Simulation summary

Compound & Space group & Case & Method & Remark & Specific surface energy [J/m²] \\
\hline
Mn3Ge & Pm-3m & (311) surface, 6.5 Å film & PET-OMat-S (machine-learned potential) & - & 2.07 \\
MgCa$_{2}$O$_{3}$ (11-20) surface & P-3m1 & 6.5 Å thick & r2SCAN & - & 1.57 \\
InAg$_{2}$Au$_{3}$ (100) surface & Pmmn & 4.8 Å thick & PBEsol & - & 0.86 \\
Zr2AlN & R-3m & (11-20) surface, 6.4 Å film & PBEsol & - & 2.01 \\
FrNa2AsS4 & I-42m & (100) surface, 10.8 Å film & r2SCAN+D3(BJ) & - & 0.36 \\
SnNi$_{2}$Hf$_{2}$ (100) surface & P4$_{2}$/mnm & 14.0 Å thick & MACE-MPA-0 (machine-learned potential) & - & 1.65 \\
RuCoNi2 & R-3m & (10-10) surface, 5.1 Å film & PBEsol & - & 2.76 \\
Ni$_{2}$CoSe$_{4}$ (010) surface & C2/m & 7.2 Å thick & MACE-MPA-0 (machine-learned potential) & - & 0.51 \\
Zr2Ti2C3 & C2/m & (001) surface, 10.5 Å film & r2SCAN+rVV10 & - & 2.38 \\
PtTi (110) surface & P4/mmm & 9.8 Å thick & r2SCAN+SOC & doubtful: it includes the strain energy of another functional's geometry & 2.29 \\
Ag$_{2}$Au$_{4}$Pd$_{5}$ (100) surface & P-1 & 9.5 Å thick & HSEsol & doubtful: it includes the strain energy of another functional's geometry & 1.67 \\
MgBe2P2 & P-3m1 & (11-20) surface, 7.3 Å film & LAK & doubtful: it includes the strain energy of another functional's geometry & 0.83 \\
RhMg$_{2}$ (110) surface & Cmcm & 12.4 Å thick & r2SCAN & - & 1.43 \\
Zr5NbC5 & C2/m & (100) surface, 14.7 Å film & HSE06 & doubtful: it includes the strain energy of another functional's geometry & 3.77 \\
IrCu2 & P-3m1 & (0001) surface, 6.3 Å film & WC & doubtful: it includes the strain energy of another functional's geometry & 1.95 \\
CaMgSb2 & Pmmn & (100) surface, 6.5 Å film & vdW-DF-cx & doubtful: it includes the strain energy of another functional's geometry & 0.99 \\
Al$_{2}$Cu$_{2}$Pt (11-20) surface & P3m1 & 4.1 Å thick & r2SCAN+SOC & doubtful: it includes the strain energy of another functional's geometry & 1.46 \\
IrCaO$_{3}$ (001) surface & Pnma & 10.5 Å thick & PBEsol & - & 1.54 \\
IrGe & Pnma & (110) surface, 7.5 Å film & PET-MAD-S 1.6 (machine-learned potential) & - & 1.82 \\
GaPt$_{3}$Fe (100) surface & C2/c & 4.4 Å thick & PBEsol & - & 1.66 \\
InMoO$_{4}$ (010) surface & Cmmm & 6.8 Å thick & r2SCAN & - & 0.73 \\
Al$_{2}$Mn (010) surface & Fddd & 9.8 Å thick & PET-OMat-S (machine-learned potential) & - & 1.96 \\
InPdPtCa (110) surface & F-43m & 7.1 Å thick & r2SCAN & - & 0.78 \\
FrAt (110) surface & Pm-3m & 13.2 Å thick & HSE06 & - & 0.10 \\